{"compound": "single Ir atom adsorbed at the B step edge (triangular microfacet) of Cu(111)", "method": "transition-state theory on PBEsol with r²SCAN+rVV10's prefactor", "remark": "the same calculation in r2SCAN+rVV10 missed its lab check on barriers; the adatom is metastable, as it's lower once it enters or rearranges the surface", "k_terrace per path for hopping (T = 25 °C) [s⁻¹]": 1.6e+10, "k_terrace per path for hopping (T = 100 °C) [s⁻¹]": 4.1e+10}
{"compound": "single Ru adatom at an A step (with a square microfacet), with Sn in every third site of its edge, of Ru(0001)", "method": "transition-state theory on r²SCAN+rVV10 with PBEsol's prefactor", "remark": "this method missed its lab check on barriers; the adatom is metastable, as it's lower once it enters or rearranges the surface; functionals disagree on its spin; the slab's magnetism may be an artefact; the added element's arrangement is assumed", "k_terrace per path for hopping (T = 25 °C) [s⁻¹]": 3700, "k_terrace per path for hopping (T = 100 °C) [s⁻¹]": 230000, "k_terrace per path for hopping (T = 250 °C) [s⁻¹]": 2.6e+07, "k_terrace per path for hopping (T = 400 °C) [s⁻¹]": 3.6e+08}
{"compound": "a single Ir adatom at a B step (with a triangular microfacet), with Ag in every second site of its edge, of Ir(111)", "method": "transition-state theory on RPBE with r²SCAN+rVV10's prefactor", "remark": "the same calculation in r2SCAN+rVV10 missed its lab check on barriers; the adatom is metastable, as it's lower once it enters or rearranges the surface; the added element's arrangement is assumed", "k_terrace per path for hopping (T = 25 °C) [s⁻¹]": 32000, "k_terrace per path for hopping (T = 100 °C) [s⁻¹]": 1.2e+06, "k_terrace per path for hopping (T = 250 °C) [s⁻¹]": 7.9e+07, "k_terrace per path for hopping (T = 400 °C) [s⁻¹]": 7.9e+08}
{"compound": "one adsorbed Rh atom at a B-type step (triangular microfacet) of Rh(111) with an alternating Rh–Ti step edge", "method": "transition-state theory on r²SCAN+rVV10 with PBEsol's prefactor", "remark": "this method missed its lab check on barriers; the adatom is metastable, as it's lower once it enters or rearranges the surface; the slab's magnetism may be an artefact; the added element's arrangement is assumed", "k_terrace per path for hopping (T = 25 °C) [s⁻¹]": 2e+09, "k_terrace per path for hopping (T = 100 °C) [s⁻¹]": 8.3e+09, "k_terrace per path for hopping (T = 250 °C) [s⁻¹]": 4.1e+10, "k_terrace per path for hopping (T = 400 °C) [s⁻¹]": 1e+11}
{"compound": "single Mo adatom at an Zn-substituted close-packed step of Mo(110), with every second edge atom replaced by Zn", "method": "transition-state theory on r²SCAN+rVV10", "remark": "this method missed its lab check on barriers; the adatom is metastable, as it's lower once it enters or rearranges the surface; the slab's magnetism may be an artefact; the added element's arrangement is assumed", "k_terrace per path for hopping (T = 25 °C) [s⁻¹]": 260, "k_terrace per path for hopping (T = 100 °C) [s⁻¹]": 25000, "k_terrace per path for hopping (T = 250 °C) [s⁻¹]": 4.5e+06, "k_terrace per path for hopping (T = 400 °C) [s⁻¹]": 8.1e+07}